r²SCAN gives tetragonal Sc8GeAs5 (space group No. 82) a states at the Fermi level per eV per atom of its element (Sc 3d) of 0.93, a states at the Fermi level per eV per atom of its element (Ge 4s) of 0.006, a states at the Fermi level per eV per atom of its element (Ge 4p) of 0.15, a states at the Fermi level per eV per atom of its element (As 4s) of 0.005 and a states at the Fermi level per eV per atom of its element (As 4p) of 0.096. r²SCAN predicts that tetragonal Sr2AlO4 (space group No. 139) has an electrons per atom (filled shells, Al 3p) of 0.6, a band centre from the Fermi level (filled shells, Al 3p) of -3.52 eV, an electrons per atom (filled shells, O 2p) of 5.2 and a band centre from the Fermi level (filled shells, O 2p) of -1.82 eV. r²SCAN gives Cs3MoReO8 (space group R3m) an electron density of states mass of 20 m_e, an effective density of conduction states at 300 K of 2.2e+21 per cm³, a distance to the next conduction band of 0.00 eV, a hole mass of 43 m_e, a hole density of states mass of 36 m_e and an effective density of valence states at 300 K of 5.3e+21 per cm³. r²SCAN+U gives monoclinic Na2CuFeO4 (space group No. 10) an energy of formation of -1.4 eV/atom. r²SCAN+rVV10 predicts that triclinic US4I (space group No. 2) has a magnetisation of 0.077 T and a spin polarisation at Fermi level of 66 %. r²SCAN gives orthorhombic Y3CuAu3 (space group No. 44) a calculated band gap of 0.0 eV. r²SCAN predicts that tetragonal ordered In0.5Ga0.5Sn3 (space group No. 123) has a field gradient Vzz (In) of -2.21 ×10²¹ V/m², a field gradient's asymmetry (In) of 0.00, a quadrupole coupling size (In) of 41.3 MHz, a highest NQR line (In) of 6.88 MHz, a field gradient Vzz (Ga) of -1.63 ×10²¹ V/m² and a field gradient's asymmetry (Ga) of 0.00. r²SCAN+rVV10 shifted to the HSE06 gap gives Pa2ICl8 (space group C2/m) a calculated onset above band gap of 0.02 eV, an onset of direct absorption at 10 per μm of 0.86 eV, a direct absorption at 589 nm of 0.33 per μm and an efficiency of an ideal solar cell 0.5 μm thick by direct absorption of 12.0 %. r²SCAN+rVV10 gives C22H12N4 (space group P-1) a mean Bader basin volume (C) of 10.3 Å³, a mean Bader basin volume (H) of 6.3 Å³ and a mean Bader basin volume (N) of 22.0 Å³. r²SCAN predicts that tetragonal PtCrSnO6 (space group No. 102) has an other spins edge below the valence band top of 0.32 eV and an other spins edge above the conduction band bottom of 1.18 eV. r²SCAN predicts that tetragonal Ta3VMn2 (space group No. 123) has an electrons per atom (filled shells, Ta 5d) of 4.0, a band centre from the Fermi level (filled shells, Ta 5d) of -2.45 eV, an electrons per atom (filled shells, V 3d) of 3.9, a band centre from the Fermi level (filled shells, V 3d) of -1.46 eV, an electrons per atom (filled shells, Mn 3d) of 6.0 and a band centre from the Fermi level (filled shells, Mn 3d) of -1.81 eV. HSE predicts that orthorhombic Rh2Pt (space group No. 62) has a calculated band gap of 0.0 eV.